First-principles data

- Ru (P63/mmc), cleavage fracture on a (0001) plane decorated with Ta_Ru substitutional defects, after cleavage and relaxation with Ta left on the surface, electrically neutral slab, plane-to-plane distance 2.13 Å where cut, Ta areal density in the plane 15.79 atoms/nm² or 1 per primitive mesh: r2SCAN meta-GGA (remark: may be of another magnetic state) work function (of the face with Ta) 5.39 eV
- H:3C-SiC(001) (2×1 reconstruction), reaction SiH4(g) + H* → SiH3* + H2(g) (exchange with a surface group; the molecule's Si atom gives one of its own H atoms to the leaving group, and takes the surface's) at a surface Si atom, 1.52 nm² surface cell: ωB97M-V//r2SCAN+rVV10 (remark: not checked against measurements) adsorption energy before reaction (negative if bound) -0.23 eV, reaction energy (from the separated reactants to the separated products) 0.15 eV, reaction energy (from the separated reactants to the adsorbed products, before desorption) 0.14 eV, desorption energy of the gaseous product 0.02 eV
- reaction Ir(CH2CHCHCH2)(Cp)* + O* → Ir(CH2CHCHCH2)* + cyclo[CH(O)CHCHCHCH]* on Ir(211) precovered with 7.7 O per nm², surface cell area 1.82 nm²: harmonic transition-state theory on optB88-vdW//rev-vdW-DF2 (remark: the same calculation in rev-vdW-DF2 missed its lab check on clean surfaces' barriers; the path's real top is probably higher; only an estimate, as no saddle converged; may be too fast, as any rise to the separated fragments isn't counted) log10 of the forward rate constant in s⁻¹ (200 °C, per site at unit coverages) -15.9, log10 of the forward rate constant in s⁻¹ (300 °C, per site at unit coverages) -10.7, log10 of the forward rate constant in s⁻¹ (400 °C, per site at unit coverages) -7.0
- Si0.5Ge0.5(100), with OH on each dimer's Si and H on its Ge, on alternate sides of the row, C atom (in C2H5Zn; bonded to 2 H, C and Zn) of reacted ZnEt2 (split into C2H5Zn (on Ge and O) and C2H5 (on Si)), coverage 0.82 per nm²: r2SCAN ΔSCF on r2SCAN+rVV10 geometries (remark: not checked against measurements; one random arrangement of the alloy; other products may be lower) core-level C 1s binding-energy shift (relative to C bonded to 2 H, C and Zn in gaseous ZnEt2) -1.17 eV, initial-state part of the C 1s shift (relative to C bonded to 2 H, C and Zn in gaseous ZnEt2) 0.25 eV, final-state (screening) part of the C 1s shift (relative to C bonded to 2 H, C and Zn in gaseous ZnEt2) -1.42 eV
- MgZnSe2 (magnesium zinc selenide) (P-4m2), interstitial As, atomically ordered alloy: HSE06 hybrid DFT (remark: the guest may have taken a host atom's site) distance from the As atom to its nearest neighbour, Se (charge +3) 2.40 Å, distance from the As atom to its nearest neighbour, Se (charge +2) 2.41 Å
- SiH(NMe2)3 adsorbed on α-cristobalite SiO2(101) with 4.9 F per nm², coverage 0.61 per nm², intact: HSE06-D3//r2SCAN+rVV10 (remark: not checked against measurements) adsorption energy (negative if bound) -0.66 eV
- amorphous Ti30Si45N25, melt-quenched: r2SCAN on PBEsol geometries (remark: a learned potential made the glass) rough share of the projected density of states at the Fermi level (on Ti) 79 %, rough share of the projected density of states at the Fermi level (on Si) 15 %, rough share of the projected density of states at the Fermi level (on N) 6 %
- Sn substituting for Ir at the Σ3 (112)[1-10] symmetric tilt grain boundary in IrAl with the CsCl structure, 0.88 nm² per solute atom: RPBE (remark: not checked against measurements) Rice-Wang change in the work of separation per solute atom (negative if embrittling) (solute at its most stable site on either fracture surface) -4.25 eV
- Be-Hf co-doped h-BN-like AlN (8.33% Be, 8.33% Hf of cation sites), constrained to be planar, stress-free, Al40Be4Hf4N48 SQS supercell, one configuration: r2SCAN meta-GGA (remark: not checked against measurements) energy relative to the wurtzite phase 183.3 meV per formula unit
- Si-I, Bi–F defect pair (Bi_{Si}–F_{i}), energetically preferred configuration in each charge state: r2SCAN meta-GGA (remark: the pair may not be bound; one charge would lose its carrier to a band) transition level above valence band (+2/0) -0.11 eV, pressure coefficient of the transition level's height above the valence band (+2/0) -19 meV/GPa, pressure coefficient of the transition level's depth below the conduction band (+2/0) 1 meV/GPa
- Ga at the Σ13 (510)[001] symmetric tilt grain boundary in bcc Mo, substituting for Mo 2.2 Å from the boundary plane, one solute atom per 0.76 nm²: r2SCAN meta-GGA (remark: this method missed its lab check) segregation energy from a substitutional site in bulk Mo (negative if bound) -0.35 eV
- bare amorphous InGaZnO4, etch step Cl2(g) → Cl (on 1 O) + Cl (on 1 Zn) (Cl2 breaking its Cl-Cl bond), 1.16 nm² cell: rev-vdW-DF2//r2SCAN+rVV10 (remark: not checked against measurements; one patch of a glass that a learned potential made; the molecule's bond ends only stretched, and its full parting wasn't followed) reaction energy (from the separated reactants to the product) -1.09 eV